Computed values

thermal ALD of Ni2Si on Ni-terminated δ-Ni2Si(100) (axes b < a < c) from NiCp(NO), then SiH3CH3, doses: 10 Pa for 2 s then 100 Pa for 10 s, with 5 s purges; a mean-field microkinetic model on rev-vdW-DF2 (worse than guessing on published processes) (remark: this model missed its lab check; the precursor already loosens a ligand as it lands; the model has no sink for the precursor's carbon, so any that stays limits growth; saturation is unsure, as dense layers rebuild the surface; no growth of Ni2Si, with solid SiC favoured; that may be false, as this functional puts deposition too far uphill; a gap in growth may be false, as a full layer can jam in the model); net Ni growth per cycle at 200 °C 0.00 atoms/nm²; net Si growth per cycle at 200 °C 0.00 atoms/nm²
short-circuited Pt(111)/wurtzite Ga0.67Sc0.33N(0001)/Pt(111) capacitor, fcc platinum constrained to the film's in-plane cell, ordered alloy 8 cationic layers thick with minority cations along zigzag chains, one domain, sharp interfaces, polarization directed away from the electrode next to the first layer; r²SCAN+rVV10 (remark: not checked against measurements); mean cation Bader charge q_Bader in cation plane 1 1.70 e; mean cation Bader charge q_Bader in cation plane 2 1.70 e; mean cation Bader charge q_Bader in cation plane 3 1.70 e; mean cation Bader charge q_Bader in cation plane 4 1.70 e; mean cation Bader charge q_Bader in cation plane 5 1.70 e; mean cation Bader charge q_Bader in cation plane 6 1.70 e
the gas-phase ion-pair formation e⁻ + GeH2(tBu) → GeH(tBu)⁺ + H⁻ + e⁻; PBE0-D3(BJ)//ωB97X-D3(BJ) (remark: not checked against measurements); thermodynamic threshold (T = 0 K) 9.46 eV
freestanding (100)-oriented HfO2 thin film 6 cation layers thick, cut from the ferroelectric orthorhombic Pca2_1 phase, P ∥ c, 2 × (O → NH) per face, 25 Å² cell; r²SCAN+rVV10 (remark: not checked against measurements); ECN of cation layer 1 from each surface, averaged over the two sides 5.0; ECN of cation layer 2 from each surface, averaged over the two sides 6.6; ECN of cation layer 3 from each surface, averaged over the two sides 6.7